Computed values

When a single B adatom on the bare Ti termination of TiN(111) is calculated with rev-vdW-DF2 (remark: the program warned about an electronic state), the distance to the closest Ti atom at the transition state for the easiest surface hop is 2.11 angstrom, the hTS of the easiest hop (zero at the clean surface's outermost atom) is 1.42 angstrom, the atoms-in-molecules (AIM) charge at the saddle point of the minimum-barrier hop is -1.10 e and the adatom spin moment magnitude (Hirshfeld) at the lowest-barrier hopping saddle point is 0.15 μ_B.